First-principles data

karelianite (vanadium trioxide), H replacing O, on 1 of 24 sublattice sites by DFT (PBEsol) (remark: doubtful: the cell isn't fully relaxed) => density of states within about 0.4 eV of the Fermi level 0.549 states/eV per atom, spin polarisation near the Fermi level 14.73 %, net spin moment of the cell 16.13 μB, largest spin moment on one atom 0.923 μB
KSrBi (space group P63/mmc), (10-10) surface, 15.3 Å film by r2SCAN+D3(BJ)-ATM+SOC (remark: doubtful: it includes the strain energy of another functional's geometry) => surface energy 0.89 J/m2
Ti₁₅In₆BiAs₂ (space group No. 69) by DFT (PBEsol) => volume 17.3 Å³/atom
In2Ga4Te3S3, sheet by DFT (r2SCAN) (remark: doubtful) => electron affinity 4.06 eV
Ca₂RuZn₆(0001) surface (space group No. 164), thickness t = 5.8 Å by SG4 => work function 3.76 eV
CaPd₆In₆ (space group No. 12), neutral Pd antisite on the In site (14-fold site), 26-atom supercell, referenced to the pure elements by DFT (r2SCAN) => formation energy 0.55 eV
LiNaPb₂BrCl₅ (space group No. 1) by PET-OMat-S+D3(BJ) (machine-learned potential) => formation energy -1.63 eV/atom
Zn2SiO4 (space group I-42d), Rh substituting for Si, 1 in 6 by PET-OMat-S (machine-learned potential) => substitution energy 8.98 eV